Calculated properties

InGa4AsSb4 (Cm, No. 8), neutral Ga vacancy (site 2 of 4), 30-atom host supercell, chemical potentials taken from the elemental phases / DFT-LDA (remark: doubtful: it includes the strain energy of another functional's geometry) / ΔE_f 2.30 eV
SbS (P-3m1), neutral Sb-on-S antisite (site 3 of 3), 36-atom cell, Sb-rich / DFT-LDA (remark: doubtful: it relaxed to a cell whose proportions differ from the given one's by over 8%) / ΔE_f 0.93 eV
TaNb2Mo2Si10 (Fmmm, No. 69), neutral Si vacancy (next to 2 Mo, 5 Si and 3 Ta), 45-atom host supercell, chemical potentials taken from the elemental phases / DFT (r2SCAN) / ΔE_f 3.10 eV
Hf2Cu2Ga (P4/mbm, No. 127), neutral Cu vacancy, 30-atom host supercell, chemical potentials taken from the elemental phases / r2SCAN+SOC (remark: doubtful: it includes the strain energy of another functional's geometry) / ΔE_f 1.25 eV
Mg2CdZnSe4 (P3m1, No. 156), neutral interstitial O, 32-atom host supercell, chemical potentials taken from the elemental phases / DFT (PBEsol) / ΔE_f -0.78 eV
Y8GaAl2 (P-1, No. 2), neutral Y self-interstitial, 33-atom host supercell, chemical potentials taken from the elemental phases / DFT (r2SCAN) / ΔE_f 1.70 eV
Ti4AuC2Sb (P-6m2), neutral Au-on-Sb antisite, 32-atom cell, from the pure elements / DFT (r2SCAN) / ΔE_f -0.69 eV
La2Cu3Al (P63/mmc), neutral Cu-on-Al antisite, 36-atom cell, from the pure elements / DFT (r2SCAN) / ΔE_f 1.01 eV
Ga7P6As (Cm, No. 8), neutral antisite As on the P sublattice (site 6 of 6), 28-atom host supercell, chemical potentials taken from the elemental phases / r2SCAN+D3(BJ) (remark: doubtful: it includes the strain energy of another functional's geometry) / ΔE_f 0.16 eV
CsKIn2I4 (P2/m, No. 10), neutral In vacancy (site 1 of 2), 32-atom host supercell, chemical potentials taken from the elemental phases / DFT (r2SCAN) / ΔE_f 1.00 eV
Na5Co2S4Br (I4mm, No. 107), neutral Na vacancy (14-fold site), 36-atom host supercell, chemical potentials taken from the elemental phases / MACE-MPA-0 (machine-learned potential) / ΔE_f 1.62 eV
BaRh2Si9 (P-1), neutral Rh vacancy (site 2 of 2), 48-atom cell, from the pure elements / DFT (r2SCAN) / ΔE_f 4.84 eV